| compound | space group | system | method | remark | result |
|---|---|---|---|---|---|
| SrMgYWO6 | Cm | - | vdW-DF-C09 | - | density of states within about 0.2 eV of the Fermi level 0.522 states/eV per atom |
| WN (tungsten mononitride) | Pnma, #62 | - | optB86b-vdW | - | density of states within about 0.2 eV of the Fermi level 0.418 states/eV per atom; energy relative to the Cm structure 139.8 meV/atom |
| Zn4SeTe3 | P4/mmm | - | DFT (LDA) | - | density of states within about 0.2 eV of the Fermi level 0.422 states/eV per atom; shear modulus (Hill average) 33.52 GPa; Young's modulus (Hill average) 86.89 GPa; elastic constant C11 119.0 GPa; elastic constant C12 59.03 GPa; elastic constant C13 43.61 GPa |
| Si3C | C2/m | +1.5% biaxial strain in the (001) plane | DFT (LDA) | - | density of states within about 0.2 eV of the Fermi level 0.258 states/eV per atom; energy relative to the unstrained cell 2.521 meV/atom; mean in-plane stress, positive in tension 1.893 GPa |
| Ge2C | I-4m2 | - | SOGGA11 | - | density of states within about 0.2 eV of the Fermi level 0.234 states/eV per atom |
| MgLaNi2As2 | P-3m1 | - | SCAN | - | density of states within about 0.2 eV of the Fermi level 0.477 states/eV per atom |
| YZrInAl | P4mm, #99 | - | DFT-r2SCAN | - | density of states within about 0.2 eV of the Fermi level 0.727 states/eV per atom; mean Fermi velocity 3.354 10⁵ m/s |
| Pt₃Mg | Cmmm, #65 | - | r²SCAN+SOC | - | density of states within about 0.2 eV of the Fermi level 0.647 states/eV per atom; mean Fermi velocity 5.075 10⁵ m/s |
| MgLu₂Zn | P4/mmm, #123 | on the lattice of MgLa2Zn | PBEsol+SOC | - | density of states within about 0.2 eV of the Fermi level 0.922 states/eV per atom; mean Fermi velocity 2.995 10⁵ m/s |
| Mo₂O₃ (molybdenum(III) oxide) | R3̄c, #167 | +1.5% uniaxial strain along [11-20] | DFT-r2SCAN | - | density of states within about 0.2 eV of the Fermi level 0.142 states/eV per atom |
| Mo₂RuCu | Cmmm, #65 | on the lattice of Ta2RuCu | GAM | - | density of states within about 0.2 eV of the Fermi level 1.048 states/eV per atom; mean Fermi velocity 2.962 10⁵ m/s |
| AuSn₂Sb | R3̄m, #166 | - | LAK | - | density of states within about 0.2 eV of the Fermi level 0.395 states/eV per atom; mean Fermi velocity 10.09 10⁵ m/s |
| L12 TaRh₃ | - | -2.4% uniaxial strain along [001] | WC | - | density of states within about 0.2 eV of the Fermi level 0.533 states/eV per atom; mean Fermi velocity 5.289 10⁵ m/s |
| MgZr₂Si | P4/mmm, #123 | on the lattice of MgZr2Ga | WC | - | density of states within about 0.2 eV of the Fermi level 0.924 states/eV per atom; mean Fermi velocity 3.472 10⁵ m/s |
| Ta₃MoCo₂ | Fmm2, #42 | - | rSCAN | - | density of states within about 0.2 eV of the Fermi level 0.828 states/eV per atom |
| Nb2Mo2CN2 | Imm2 | - | DFT-HSE06 | - | density of states within about 0.2 eV of the Fermi level 0.336 states/eV per atom |
| La₂ScSn₂ | Immm, #71 | - | DFT-r2SCAN | - | density of states within about 0.2 eV of the Fermi level 0.883 states/eV per atom; Drude plasma energy (mean over directions) 2.324 eV; resistivity times mean free path, ρλ (mean over directions) 28.79 10⁻¹⁶ Ω m² |
| La₂Au₄Zn₂GaSn | C222, #21 | - | PBEsol+D3(BJ) | - | density of states within about 0.2 eV of the Fermi level 0.567 states/eV per atom |
| V₂NbSb | Ama2, #40 | on the lattice of Ti2NbSb | optB88-vdW | - | density of states within about 0.2 eV of the Fermi level 0.769 states/eV per atom |
| SrMgAg₂Ga₂ | P3̄m1, #164 | - | MS0 | - | density of states within about 0.2 eV of the Fermi level 0.338 states/eV per atom |
| Zr₂SSeTe₂ | P3m1, #156 | - | rVV10 | - | density of states within about 0.2 eV of the Fermi level 0.218 states/eV per atom |
| SrScZn₂Ga₂ | P3̄m1, #164 | on the lattice of SrYZn2Ga2 | r²SCAN+rVV10 | - | density of states within about 0.2 eV of the Fermi level 0.389 states/eV per atom |
| 3R-NbSe2 | R3m | - | GFN1-xTB (tight binding) | doubtful: it relaxed to a cell whose proportions differ from the given one's by over 8% | density of states within about 0.2 eV of the Fermi level 1.500 states/eV per atom; mean Fermi velocity 1.226 10⁵ m/s |
| TaNbCN | P6₃mc, #186 | - | WC | - | density of states within about 0.2 eV of the Fermi level 0.306 states/eV per atom |